Compound; Space group; Method; Modulus of rigidity (Hill average) [GPa]; Isotropic Young's modulus in the Voigt–Reuss–Hill (VRH) scheme [GPa]; Maximum zone-centre phonon frequency ω_max of the modelled cell [1/cm]; Mixing enthalpy with respect to P21/m KGeH3 and P21/m RbGeH3 [meV per atom]; Voigt-Reuss-Hill Poisson ratio ν_VRH; Polycrystalline longitudinal sound velocity [km/s]
RbKGe2H6; Pm; PET-OMat-S+D3(BJ) (machine-learned potential); 8.35; 20.67; 1718; 2.078; 0.237; 3.017